DFT results

rhombohedral Co₂PtNi₂ (R3m, #160), (112̄0) surface, 5.1 Å slab
functional: PBEsol
surface formation energy: 2.43 J/m²

NaCu4Sb2 (R-3m), (11-20) surface, 6.4 Å film
functional: r2SCAN
remark: doubtful: it includes the strain energy of another functional's geometry
surface formation energy: 0.70 J/m²

α-thorium, (110) surface, 5.3 Å slab
functional: WC
remark: doubtful: it includes the strain energy of another functional's geometry
surface formation energy: 1.43 J/m²

orthorhombic GeSiO₄ (C222₁, #20), (110) surface, 5.0 Å slab
functional: PBE
remark: doubtful: it includes the strain energy of another functional's geometry
surface formation energy: 0.58 J/m²

pyrite-type PtSb2 (Pa-3), (001) surface, 13.1 Å film
functional: SevenNet-l3i5 (machine-learned potential)
surface formation energy: 0.58 J/m²

NaYbS2 (R-3m), (11-20) surface, 5.8 Å film
functional: r2SCAN
surface formation energy: 1.08 J/m²

B3 magnesium selenide, (110) surface, 6.3 Å slab
functional: PBE+D3(BJ)+SOC
remark: doubtful: it includes the strain energy of another functional's geometry
surface formation energy: 0.66 J/m²

trigonal ScAlN₂ (P3m1, #156), (112̄0) surface, 10.0 Å slab
functional: PBEsol
surface formation energy: 1.52 J/m²

orthorhombic TiNb (Cmmm, #65), (100) surface, 4.9 Å slab
functional: PBE
surface formation energy: 1.87 J/m²

D019 Mg₃Cd, (101̄1) surface, 7.4 Å slab
functional: PBEsol
surface formation energy: 0.83 J/m²

bcc iron (Im3̄m, #229), (110) surface, 16.0 Å slab
functional: PBE
surface formation energy: 2.45 J/m²
lab value: Fe (Im-3m): mean surface energy = 1.95 J/m² (in ultra high vacuum or helium)

orthorhombic Si₂N₂O (disilicon dinitride oxide) (Cmc2₁, #36), (110) surface, 4.7 Å slab
functional: CHGNet 0.3.0 (machine-learned potential)
surface formation energy: 1.56 J/m²

tetragonal MgZn₄S₅ (I4̄, #82), (100) surface, 17.1 Å slab
functional: PBE
remark: doubtful: it includes the strain energy of another functional's geometry
surface formation energy: 0.86 J/m²

hexagonal sodium antimonide, (0001) surface, 19.1 Å slab
functional: r2SCAN
surface formation energy: 0.30 J/m²

orthorhombic Mg₂ZnO₃ (Immm, #71), (010) surface, 6.3 Å slab
functional: PET-OMAD-S (machine-learned potential)
surface formation energy: 0.89 J/m²

CsCl-type cesium iodide, (110) surface, 6.4 Å slab
functional: LDA
remark: doubtful: it includes the strain energy of another functional's geometry
surface formation energy: 0.20 J/m²

orthorhombic Fe₃Co (Pmma, #51), (100) surface, 7.9 Å slab
functional: PBEsol
surface formation energy: 2.79 J/m²

orthorhombic NbWMo (Fmm2, #42), (010) surface, 4.5 Å slab
functional: PBEsol
surface formation energy: 2.98 J/m²

tetragonal WMoSi₄ (P4/mmm, #123), (110) surface, 4.5 Å slab
functional: PBEsol
surface formation energy: 2.43 J/m²

L10 NiZn (P4/mmm), (110) surface, 11.5 Å film
functional: LDA
surface formation energy: 2.64 J/m²

monoclinic hafnia (P2₁/c, #14), (010) surface, 10.3 Å slab
functional: vdW-DF-cx
remark: doubtful: it includes the strain energy of another functional's geometry
surface formation energy: 2.92 J/m²

Al2S3 (R-3c), (0001) surface, 8.2 Å film
functional: PBEsol
surface formation energy: 0.15 J/m²

orthorhombic Ga₂AlAs₃ (Imm2, #44), (010) surface, 18.1 Å slab
functional: SevenNet-0 (machine-learned potential)
surface formation energy: 0.54 J/m²

monoclinic Li₂ScAg₂ (C2/m, #12), (110) surface, 6.9 Å slab
functional: PBEsol
surface formation energy: 1.04 J/m²